Calculated properties

With rev-vdW-DF2//r2SCAN+rVV10, we obtain for the ligand transfer F* + GeCl4 → Cl* + GeFCl3, which hands Cl to a top In atom (originally bonded to 6 F) on (01-12) facet of InF3 (simulation cell with a 1.17 nm² cross-section parallel to the surface) (remark: r2SCAN+rVV10 missed its lab check on barriers) an Ea from the adsorbed state of 0.21 eV, a relative energy of the transition state, with the separated reactants as zero of -0.12 eV, a reverse reaction barrier with the products still adsorbed of 0.30 eV and a highest overall barrier between any state and a later state, with the desorption step counted of 0.21 eV.
Calculations on a surface Ga atom (bonded to 3 O, and to Co of the adsorbate; 1.9 Å below the adsorbate-free surface's top heavy atom) beside intact adsorbed CoCp(CO)2 on clean amorphous InGaZnO4 surface (adsorbed at an areal density of 0.86/nm²) with PBEsol ΔSCF on r2SCAN+rVV10 geometries (remark: its lab check passed, but had no case like this; one small patch, and a learned potential made the glass; a bond of the surface opens) yield a binding energy offset of the gallium 2p3/2 photoemission peak from the substrate's own peak of -0.37 eV.
With transition-state theory on rev-vdW-DF2//r2SCAN+rVV10, we obtain for the reaction MoO2Cl2 → MoO2Cl* + Cl* at a full inhibitor layer of butylphosphonic acid (bound by BuPO3H2 → PC4H10O3* + ½ H2; 5.6 per nm²), less one molecule per cell, on clean TiN(100) surface (in-plane cell area 1.78 nm², pressure of the gas 10 Pa) (remark: not checked against measurements; the adsorbed precursor is ionized, so this holds only at about one per cell; the product can fall back, so it assumes a further step that takes 1 s; with estimated vibrations) a base-10 logarithm of the per-site net rate in s⁻¹ at 250 °C, assuming no competing reactions of -16.9, a base-10 logarithm of the per-site net rate in s⁻¹ at 400 °C, assuming no competing reactions of -16.3 and a base-10 logarithm of the per-site net rate in s⁻¹ at 550 °C, assuming no competing reactions of -15.9.
With r2SCAN-D4/SMD//B3LYP-D4, we obtain for Si-O bond breaking by acid hydrolysis (H3O⁺, aqueous) in the Si(OH)F2-OSiH3 cluster model of SiO2 (plus 3 explicit H2O, etchant conc. 1 M, proceeding associatively) (remark: this method missed its lab check; probably too high, as the hydronium must stay beside the bond) a ΔG(separated reactants → reactant complex) at 25 °C of 28.9 kJ mol⁻¹, a free energy of the Si–O bond-forming transition state TS1 relative to the isolated reactants at 25 °C of 57.0 kJ mol⁻¹, a ΔG for forming the first intermediate, an adduct, from the separate reactants at 25 °C of 45.5 kJ mol⁻¹, a free energy of the hydrogen-transfer transition state TS2 with respect to the isolated reactants at 25 °C of 64.7 kJ mol⁻¹, a Gibbs free energy of the second intermediate (adduct) relative to the separated reactants at 25 °C of 65.7 kJ mol⁻¹ and a Gibbs free energy of the third intermediate (adduct) relative to the separated reactants at 25 °C of 64.1 kJ mol⁻¹.